{"compound": "gas-phase reaction NbBr5 + H2O → NbBr4(OH) + HBr", "method": "PBE0-D3(BJ)", "remark": "not checked against measurements; the barrier from the reactants' complex may be much higher", "one-step enthalpic barrier at 298 K, measured from the isolated reactants [kJ/mol]": 18.6, "ΔS^‡ of the elementary step at 298 K and 1 bar, vs. separated reactants [J/(mol K)]": -143}
{"compound": "HfO2/SiO2 stack on Si(110)", "system": "Si dangling bond (backed by three Si, a centre of the Pb family) near the interface, 0.9 Å into the Si from interface 1, the upper (110) face of Si against SiO2, total charge 0, reaction: Si• + H2 → Si-H + H", "method": "r²SCAN", "remark": "one path at one site in one model; the released atom ends up bonded, not free; the same calculation in HSE06 missed its lab check", "energy of the initial state with respect to the neutral dangling bond plus free H2 [eV]": 0.39, "transition-state energy relative to the isolated neutral dangling bond and gas-phase H2 [eV]": 1.73, "final-state energy relative to the isolated neutral dangling bond and gas-phase H2 [eV]": 0.79, "reaction energy at infinite separation of reactants and products [eV]": 1.66}